{"compound": "CoNi2Al2", "space_group": "No. 139", "system": "(001) surface, 21.5 Å thin film", "method": "r2SCAN meta-GGA", "mean density of states in a window of roughly ±0.2 eV centred on E_F [states/eV per atom]": 0.558}
{"compound": "Ti2Ta2Nb2C3", "space_group": "No. 12", "system": "(001) surface, 7.2 Å thin film", "method": "r2SCAN meta-GGA", "remark": "doubtful: it includes the strain energy of another functional's geometry", "γ_surf [J m-2]": 2.5}
{"compound": "Cd5S3Se2", "space_group": "Immm", "system": "(100) surface, 3.9 Å film", "method": "DFT (PBEsol)", "electron affinity (EA) [eV]": 4.0}
{"compound": "UBi2O6", "space_group": "No. 164", "system": "(11-20) surface, 7.8 Å thin film", "method": "HSE06 hybrid DFT", "mean NN distance [angstrom]": 2.098, "film thickness measured between the outermost atomic centers [angstrom]": 6.019, "separation of the closest pair of atoms [angstrom]": 1.830}
{"compound": "orthorhombic perovskite scandium aluminate", "system": "Ca substitutional on Sc, 1 out of 8", "method": "HSE06 hybrid DFT", "calculated max. energy gap near E_F [eV]": 6.060, "calculated ε(lowest unoccupied) − ε(highest occupied) [eV]": 0.000, "net μ_spin per cell [Bohr magnetons]": 1, "maximum atom-resolved spin moment [Bohr magnetons]": 0.112}
{"compound": "Ni3AuC", "space_group": "Pm-3m", "system": "N substituting for C, 1 in 7", "method": "DFT (PBEsol)", "mean density of states in a window of roughly ±0.4 eV centred on E_F [states/eV per atom]": 0.923, "net μ_spin per cell [Bohr magnetons]": 0.000, "maximum atom-resolved spin moment [Bohr magnetons]": 0.000}
{"compound": "SrFeB", "space_group": "No. 129", "method": "optB88-vdW", "mean density of states in a window of roughly ±0.2 eV centred on E_F [states/eV per atom]": 0.754, "spin polarization near E_F [%]": -37.85, "maximum atom-resolved spin moment [Bohr magnetons]": 0.694}
{"compound": "double perovskite strontium aluminum tantalate", "system": "Mn substitutional on Al, 1 out of 4", "method": "r2SCAN meta-GGA", "lattice parameter along the a axis [angstrom]": 7.830, "⟨d⟩ from the doped site to its 6 NNs [angstrom]": 1.970, "ΔV_atom/V_atom [%]": 1.396}